Calculated properties

Q: What does DFT (PBEsol) give for Co1 La2 O6 Rh1 (11-20) (No. 148) (thickness t = 5.6 Å)?
A: The electronic DOS in a window of about ±0.2 eV centered on the Fermi energy is 0.550 states/eV per atom, the electron spin polarization in an energy window around EF is -45.33 % and the largest on-site spin moment is 1.511 μB.

Task: estimate the hybrid DFT (HSE06) result for Sb1 Sc5 Se5 (100) (No. 12) (thickness t = 11.5 Å).
Answer: electronic DOS in a window of about ±0.2 eV centered on the Fermi energy 0.371 states/eV per atom

Task: estimate the vdW-DF2 result for a (100) thin film of In1 Mg1 Pt2 (film thickness ca. 8 Å, Miller indices {110} in the underlying tetragonal lattice, Sn substitution at the outermost In positions) (remark: doubtful).
Answer: electronic DOS in a window of about ±0.2 eV centered on the Fermi energy 0.322 states/eV per atom

Q: What does rev-vdW-DF2 give for Ag8 Y1 (110) (No. 139) (thickness t = 12.4 Å)?
A: The electronic DOS in a window of about ±0.2 eV centered on the Fermi energy is 0.469 states/eV per atom.

Q: What does hybrid DFT (HSE06) give for Mn1 P1 Se4 (No. 12)?
A: The electronic DOS in a window of about ±0.2 eV centered on the Fermi energy is 0.260 states/eV per atom, the electron spin polarization in an energy window around EF is -4.45 % and the largest on-site spin moment is 3.545 μB.

Q: What does DFT (PBEsol) give for Cr1 Hf2 Rh1 (110) (No. 123) (thickness t = 9.0 Å)?
A: The electronic DOS in a window of about ±0.2 eV centered on the Fermi energy is 0.880 states/eV per atom, the electron spin polarization in an energy window around EF is -51.05 % and the largest on-site spin moment is 2.561 μB.

Q: What does DFT (r2SCAN) give for In4 Sc1 Y3 (No. 123)?
A: The electronic DOS in a window of about ±0.2 eV centered on the Fermi energy is 0.510 states/eV per atom.

Task: estimate the hybrid DFT (HSE06) result for the (010) surface of Ir2Si (Pnma) (4.0 Å film).
Answer: electronic DOS in a window of about ±0.2 eV centered on the Fermi energy 0.606 states/eV per atom

Q: What does DFT (r2SCAN) give for the (100) surface of SrMgIn3 (I-4m2) (4.7 Å film) (remark: doubtful)?
A: The electronic DOS in a window of about ±0.2 eV centered on the Fermi energy is 0.346 states/eV per atom.

Q: What does r2SCAN+D3(BJ) give for Se3 Te1 W2 (No. 6)?
A: The electronic DOS in a window of about ±0.2 eV centered on the Fermi energy is 0.125 states/eV per atom.

Q: What does hybrid DFT (HSE06) give for a (001) thin film of Ca1 In2 Ni1 (≈8-Å-thick layer)?
A: The electronic DOS in a window of about ±0.2 eV centered on the Fermi energy is 0.559 states/eV per atom.

Task: estimate the hybrid DFT (HSE06) result for a (10-10) thin film of RuB (ruthenium monoboride) (thickness ≈ 12 Å, Ga substituted for the outermost B).
Answer: electronic DOS in a window of about ±0.2 eV centered on the Fermi energy 0.279 states/eV per atom